Computed values

MoIrAl, film with its surfaces parallel to the (001) planes, ~11 Å thick ({10-10} of the parent hexagonal lattice), outermost Al replaced by Ru; HSE06; calculated VBM–CBM gap 0.00 eV
Mg4ZrAg5 in P4/mmm, (110) surface plane, 4.5-Å-thick slab; HSE06; calculated VBM–CBM gap 0.00 eV
PdNi3 in R-3m; PBEsol+SOC; calculated VBM–CBM gap 0.00 eV
Cu4Hg2SiGeS4Se4 in P1; PBEsol; calculated VBM–CBM gap 0.00 eV
La2AgCu in Pmc21, (110) surface plane, 11.0-Å-thick slab; HSE06; calculated VBM–CBM gap 0.00 eV
NaLiTe in P4/nmm, (100) surface plane, 6.7-Å-thick slab; GW (G0W0@r2SCAN); calculated VBM–CBM gap 3.76 eV
HfRuPdGa in I-4m2, (100) surface plane, 6.3-Å-thick slab; HSEsol; calculated VBM–CBM gap 0.00 eV
CoPt2Al4 in R-3m, (0001) surface plane, 20.3-Å-thick slab; HSEsol+SOC; calculated VBM–CBM gap 0.00 eV
KLiO in Cmce, (001) surface, 6.4 Å film; HSEsol; calculated VBM–CBM gap 3.05 eV
Ca2RhF8 in C2/m, (001) surface, 12.7 Å film; vdW-DF2; calculated VBM–CBM gap 0.00 eV
CoAu8 in I4/mmm, (100) surface, 17.4 Å film; r²SCAN (remark: not the ground state); calculated VBM–CBM gap 0.00 eV
YMn4Si2 in Cmmm; HSE06; calculated VBM–CBM gap 0.00 eV